First-principles data

- N-for-O substitution in a monoclinic HfO2(010) stack with TiN(001) electrodes on both sides and 3.7 extra O per nm², site in the monoclinic-phase HfO2 film with 3 Hf bonds, 4.3 Å from the electrode's outermost plane at interface 1, 9.4×10¹³ cm⁻²: LAK (remark: one site in one model; another charge is nearly as low) electrons donated by the defect to the electrode (Bader) -0.37, net Bader charge of the N atom -1.79 e